Computed values

## lithium tantalate [R3c, No. 161], cleavage on the (10-11) plane, LiNbO3-type structure, a corrugated cut whose sides interlock by 0.60 Å, with O outermost on both sides
DFT (r2SCAN) results
longitudinal elastic stiffness along the plane's normal: 247 GPa